CsRbInBiI6 (space group F-43m) by PET-OMat-S (machine-learned potential) (remark: doubtful: the cell and its end members may not have kept one structure) -> E_mix (ref. Cs2InBiI6 and Rb2InBiI6, both Fm-3m) 0.106 meV/atom
monoclinic Ga2SSe2(010) surface (space group Cm), 9.4 Å film by optPBE-vdW (remark: doubtful: it includes the strain energy of another functional's geometry) -> surface energy per unit area 0.44 J m-2